Calculated properties

## ordered Cs0.5K0.5Al3O2N2 (space group C222)
r2SCAN results
enthalpy of formation: -2.06 eV/atom

## Pt4CsGe3 (space group Cmcm)
r2SCAN results
calculated energy gap: 0.00 eV

## Tm2CS (space group R-3m)
r2SCAN+rVV10 results
volume per atom: 17.7 Å^3/atom

## SrCa2P2 (space group P-3m1), (0001) surface
r2SCAN results
surface energy per unit area: 0.56 J/m²

## ScK3F6(110) slab (space group Ia-3)
r2SCAN results
surface energy per unit area: 0.38 J/m²

## Sc2CaO4 (space group Fd-3m), He in an interstitial position
PBEsol results
binding energy of a single interstitial He atom: -0.79 eV
volume occupied by a single inserted He atom: 2.5 Å^3
ΔM_tot of the cell on adding one He atom: 0.00 Bohr magnetons

## SnCa3Se4(100) slab (space group Cmmm)
r2SCAN results
surface energy per unit area: 0.37 J/m²

## ordered Ta0.5Nb0.5N (space group P-6)
r2SCAN results
enthalpy of formation: -1.35 eV/atom

## Ni2Cu3SbO6 (space group C2/m)
r2SCAN+U results
calculated direct gap E_g^dir: 1.18 eV

## Pt2Ca2O7 (space group Fd-3m)
r2SCAN results
weight fraction released as O2 in the first step: 2.7 %

## BaGa2ZrO6 (space group P-1)
HSE06 results
calculated direct gap E_g^dir: 5.46 eV

## CdIn2SiP4 (space group I-42m)
r2SCAN+rVV10 results
volume per atom: 23.2 Å^3/atom

## Rb2ClF·2H2O (space group Pmm2)
r2SCAN+rVV10 results
total magnetic moment per atom: 0.00 Bohr magnetons per atom

## CsRbCd2BrCl5 (space group Pmc21)
HSE06 results
calculated direct gap E_g^dir: 3.13 eV
calculated SOC-corrected band gap: 3.09 eV

## Ta2O5 (space group C2/m)
r2SCAN results
enthalpy of formation: -3.05 eV/atom
measured: Ta2O5 (phase not stated): formation enthalpy -489 kcal/mol, or -3.029 eV/atom (298 K)

## Pa2SrO6 (space group P-31m)
r2SCAN results
enthalpy of formation: -3.69 eV/atom